Computed values

C$_{13}$H$_{9}$BrOS in P2$_{1}$, no. 4 by r²SCAN+rVV10 shifted to the HSE06 gap → photon energy at which the direct absorption coefficient reaches 1 μm⁻¹ 3.25 eV, computed E$_{onset}$ − E$_{g}$ 0.33 eV, photon energy at which the direct absorption coefficient reaches 10 μm⁻¹ 3.25 eV, direct-transition absorption coefficient α(589 nm) 0.00 per μm, ideal PCE at 0.5 μm absorber thickness (direct transitions only) 2.2 %
CaGe3Br8 in R-3m by r²SCAN+rVV10 shifted to the HSE06 gap → photon energy at which the direct absorption coefficient reaches 1 μm⁻¹ 3.46 eV, computed E$_{onset}$ − E$_{g}$ 0.32 eV, photon energy at which the direct absorption coefficient reaches 10 μm⁻¹ 3.81 eV, direct-transition absorption coefficient α(589 nm) 0.00 per μm, ideal PCE at 0.5 μm absorber thickness (direct transitions only) 1.3 %
C$_{22}$H$_{28}$CoN$_{2}$O$_{10}$ in P-1, no. 2 by r²SCAN+rVV10 shifted to the HSE06 gap → photon energy at which the direct absorption coefficient reaches 1 μm⁻¹ 3.22 eV, computed E$_{onset}$ − E$_{g}$ 0.04 eV, photon energy at which the direct absorption coefficient reaches 10 μm⁻¹ 4.70 eV, direct-transition absorption coefficient α(589 nm) 0.00 per μm, ideal PCE at 0.5 μm absorber thickness (direct transitions only) 1.7 %
FrInP$_{2}$S$_{7}$ in C2, no. 5 by r²SCAN+rVV10 shifted to the HSE06 gap → photon energy at which the direct absorption coefficient reaches 1 μm⁻¹ 3.37 eV, computed E$_{onset}$ − E$_{g}$ 0.25 eV, photon energy at which the direct absorption coefficient reaches 10 μm⁻¹ 3.58 eV, direct-transition absorption coefficient α(589 nm) 0.00 per μm, ideal PCE at 0.5 μm absorber thickness (direct transitions only) 2.3 %
ZnCN$_{2}$ in R-3m, no. 166 by r²SCAN shifted to the HSE06 gap → photon energy at which the direct absorption coefficient reaches 1 μm⁻¹ 5.29 eV, computed E$_{onset}$ − E$_{g}$ 1.86 eV, photon energy at which the direct absorption coefficient reaches 10 μm⁻¹ 5.50 eV, direct-transition absorption coefficient α(589 nm) 0.00 per μm, ideal PCE at 0.5 μm absorber thickness (direct transitions only) 0.0 %
C$_{20}$H$_{32}$Cl$_{9}$In$_{3}$P$_{4}$ in P1, no. 1 by r²SCAN+rVV10 shifted to the HSE06 gap → photon energy at which the direct absorption coefficient reaches 1 μm⁻¹ 4.39 eV, computed E$_{onset}$ − E$_{g}$ 0.13 eV, photon energy at which the direct absorption coefficient reaches 10 μm⁻¹ 5.29 eV, direct-transition absorption coefficient α(589 nm) 0.00 per μm, ideal PCE at 0.5 μm absorber thickness (direct transitions only) 0.0 %
RaLa$_{2}$PdO$_{5}$ in P4/mbm, no. 127 by r²SCAN shifted to the HSE06 gap → photon energy at which the direct absorption coefficient reaches 1 μm⁻¹ 4.24 eV, computed E$_{onset}$ − E$_{g}$ 0.03 eV, photon energy at which the direct absorption coefficient reaches 10 μm⁻¹ 4.39 eV, direct-transition absorption coefficient α(589 nm) 0.00 per μm, ideal PCE at 0.5 μm absorber thickness (direct transitions only) 0.0 %
CsHICl in Pm, no. 6 by r²SCAN+rVV10 shifted to the HSE06 gap → photon energy at which the direct absorption coefficient reaches 1 μm⁻¹ 5.14 eV, computed E$_{onset}$ − E$_{g}$ 0.15 eV, photon energy at which the direct absorption coefficient reaches 10 μm⁻¹ 5.76 eV, direct-transition absorption coefficient α(589 nm) 0.00 per μm, ideal PCE at 0.5 μm absorber thickness (direct transitions only) 0.0 %
Na2Gd2MgSi4O12F2 in P21/c by r²SCAN shifted to the HSE06 gap → photon energy at which the direct absorption coefficient reaches 1 μm⁻¹ 7.00 eV, computed E$_{onset}$ − E$_{g}$ 0.09 eV, photon energy at which the direct absorption coefficient reaches 10 μm⁻¹ 8.54 eV, direct-transition absorption coefficient α(589 nm) 0.00 per μm, ideal PCE at 0.5 μm absorber thickness (direct transitions only) 0.0 %
CsSmMnBr$_{6}$ in P312, no. 149 by r²SCAN+U+rVV10 shifted to the HSE06 gap (remark: 4f levels left out) → photon energy at which the direct absorption coefficient reaches 1 μm⁻¹ 4.85 eV, computed E$_{onset}$ − E$_{g}$ 0.15 eV, photon energy at which the direct absorption coefficient reaches 10 μm⁻¹ 5.59 eV, direct-transition absorption coefficient α(589 nm) 0.00 per μm, ideal PCE at 0.5 μm absorber thickness (direct transitions only) 0.0 %
C26H16CuN4O4 in P-1 by r²SCAN+rVV10 shifted to the HSE06 gap → photon energy at which the direct absorption coefficient reaches 1 μm⁻¹ 4.28 eV, computed E$_{onset}$ − E$_{g}$ 0.92 eV, photon energy at which the direct absorption coefficient reaches 10 μm⁻¹ 4.92 eV, direct-transition absorption coefficient α(589 nm) 0.00 per μm, ideal PCE at 0.5 μm absorber thickness (direct transitions only) 0.1 %
HfZrO$_{4}$ in I4$_{1}$md, no. 109 by r²SCAN shifted to the HSE06 gap → photon energy at which the direct absorption coefficient reaches 1 μm⁻¹ 6.01 eV, computed E$_{onset}$ − E$_{g}$ 0.08 eV, photon energy at which the direct absorption coefficient reaches 10 μm⁻¹ 6.26 eV, direct-transition absorption coefficient α(589 nm) 0.00 per μm, ideal PCE at 0.5 μm absorber thickness (direct transitions only) 0.0 %
Sr$_{2}$AlO$_{3}$Cl in P4/nmm, no. 129 by r²SCAN shifted to the HSE06 gap → photon energy at which the direct absorption coefficient reaches 1 μm⁻¹ 6.39 eV, computed E$_{onset}$ − E$_{g}$ 0.99 eV, photon energy at which the direct absorption coefficient reaches 10 μm⁻¹ 6.94 eV, direct-transition absorption coefficient α(589 nm) 0.00 per μm, ideal PCE at 0.5 μm absorber thickness (direct transitions only) 0.0 %
KPbYCl6 in P-31c by r²SCAN shifted to the HSE06 gap + spin-orbit coupling → photon energy at which the direct absorption coefficient reaches 1 μm⁻¹ 4.81 eV, computed E$_{onset}$ − E$_{g}$ 0.04 eV, photon energy at which the direct absorption coefficient reaches 10 μm⁻¹ 4.81 eV, direct-transition absorption coefficient α(589 nm) 0.00 per μm, ideal PCE at 0.5 μm absorber thickness (direct transitions only) 0.0 %
MgSO$_{4}$ in I-4, no. 82 by r²SCAN shifted to the HSE06 gap → photon energy at which the direct absorption coefficient reaches 1 μm⁻¹ 8.74 eV, computed E$_{onset}$ − E$_{g}$ 1.25 eV, photon energy at which the direct absorption coefficient reaches 10 μm⁻¹ 9.59 eV, direct-transition absorption coefficient α(589 nm) 0.00 per μm, ideal PCE at 0.5 μm absorber thickness (direct transitions only) 0.0 %
Cu$_{5}$(NH$_{3}$)$_{4}$(CN)$_{6}$ in P2$_{1}$/c, no. 14 by r²SCAN+rVV10 shifted to the HSE06 gap → photon energy at which the direct absorption coefficient reaches 1 μm⁻¹ 3.42 eV, computed E$_{onset}$ − E$_{g}$ 0.40 eV, photon energy at which the direct absorption coefficient reaches 10 μm⁻¹ 4.99 eV, direct-transition absorption coefficient α(589 nm) 0.00 per μm, ideal PCE at 0.5 μm absorber thickness (direct transitions only) 1.8 %